monoclinic Ca2Sc3Se6 (C2/m) was studied in MACE-MPA-0 (machine-learned potential), where its lowest optical-branch frequency at the BZ center (negative for an imaginary mode) equals 92.23 cm-1.